Relaxed structures from a DFT study of the reaction SiHCl3* → SiHCl2* + Cl* on Co/Si-terminated CoSi(100) precovered with 3.4 CH2CHCH2 per nm²

They can include metastable forms and reference structures, such as a clean host or a free molecule. Learned potentials proposed many of the starting structures, and made any amorphous part.

A slab (C12Co48H20Si48), relaxed in rev-vdW-DF2 with the first 48 atoms held:
128
Lattice="12.4992 0 0 -3.1248 9.3744 0 0 0 25" pbc="T T F"
Co 0 2.219 6
Co 6.25 2.219 6
Co 3.125 5.344 6
Co 9.374 5.344 6
Co 0 8.469 6
Co 6.25 8.469 6
Si 0.983 0 6.055
Si 7.232 0 6.055
Si 4.107 3.125 6.055
Si 10.357 3.125 6.055
Si 0.983 6.25 6.055
Si 7.232 6.25 6.055
Si 4.687 0.58 6.874
Si 10.937 0.58 6.874
Co 2.468 1.562 6.929
Co 8.718 1.562 6.929
Si 1.562 3.704 6.874
Si 7.812 3.704 6.874
Co -0.657 4.687 6.929
Co 5.593 4.687 6.929
Si -1.562 6.829 6.874
Si 4.687 6.829 6.874
Co 2.468 7.812 6.929
Co 8.718 7.812 6.929
Co 4.687 2.468 8.21
Co 10.937 2.468 8.21
Co 1.562 5.593 8.21
Co 7.812 5.593 8.21
Co -1.562 8.718 8.21
Co 4.687 8.718 8.21
Si 0.58 1.562 8.264
Si 6.829 1.562 8.264
Si 3.704 4.687 8.264
Si 9.954 4.687 8.264
Si 0.58 7.812 8.264
Si 6.829 7.812 8.264
Co 5.344 0 9.139
Co 11.594 0 9.139
Si 3.125 0.983 9.084
Si 9.374 0.983 9.084
Co 2.219 3.125 9.139
Co 8.469 3.125 9.139
Si 0 4.107 9.084
Si 6.25 4.107 9.084
Co -0.906 6.25 9.139
Co 5.344 6.25 9.139
Si 3.125 7.232 9.084
Si 9.374 7.232 9.084
Co 0.008 2.209 10.41
Co 6.268 2.237 10.431
Co 3.138 5.348 10.42
Co 9.381 5.357 10.413
Co 0.027 8.476 10.406
Co 6.274 8.485 10.427
Si 7.241 0.023 10.488
Si 4.111 3.115 10.5
Si 10.348 3.114 10.487
Si 0.982 6.256 10.489
Si 7.236 6.269 10.488
Si -2.143 9.365 10.491
Si 4.697 0.553 11.348
Si 10.959 0.554 11.322
Co 2.477 1.522 11.321
Si 1.56 3.692 11.278
Si 7.836 3.701 11.303
Co -0.639 4.639 11.286
Si -1.551 6.797 11.284
Si 4.705 6.828 11.287
Co 2.476 7.816 11.323
Co 8.713 1.547 11.402
Co 5.564 4.713 11.392
Co 8.732 7.788 11.385
Co 4.696 2.425 12.607
Co 10.947 2.456 12.571
Co 1.621 5.622 12.597
Co 7.816 5.605 12.567
Co -1.513 8.672 12.558
Co 4.741 8.676 12.569
Si 0.594 1.54 12.82
Si 3.708 4.634 12.8
Si 9.958 4.686 12.839
Si 6.846 1.511 12.875
Si 0.605 7.827 12.852
Si 6.86 7.773 12.864
Co -0.846 6.149 13.334
Co 2.179 3.099 13.357
Si 0.082 4.03 13.433
Si 6.343 3.977 13.439
Si 3.192 7.161 13.422
Co 8.464 3.102 13.489
Co 8.543 9.303 13.472
Si 9.509 0.876 13.605
Si 3.111 0.956 13.597
Si 9.537 7.096 13.609
Co 2.296 9.23 13.566
Co 5.32 6.131 13.703
C 12.171 0.476 15.406
C 9.1 3.552 15.411
C 5.784 4.738 15.395
C 3.135 0.384 15.45
C 5.638 0.476 15.512
H 0.746 0.571 15.541
C 8.991 1.026 15.46
C 8.335 2.373 15.453
H 10.188 3.496 15.499
C 4.237 6.644 15.467
C 9.199 7.293 15.509
C 8.445 8.583 15.464
C 1.347 9.077 15.467
H 5.518 1.557 15.615
H 4.926 4.09 15.624
C 5.57 6.155 15.63
H -0.798 9.041 15.623
H 8.311 0.214 15.738
H 11.615 1.367 15.693
H 3.416 5.948 15.694
H 7.388 8.527 15.729
H 7.31 2.431 15.822
H 6.724 4.367 15.818
H 8.675 4.493 15.762
H 4.057 7.67 15.791
H 1.379 8.03 15.784
H 8.611 6.471 15.936
H 6.543 0.073 15.962
H 6.361 6.78 16.046
H -2.341 7.359 16.047
H 9.84 1.006 16.156
H 3.066 1.203 16.184
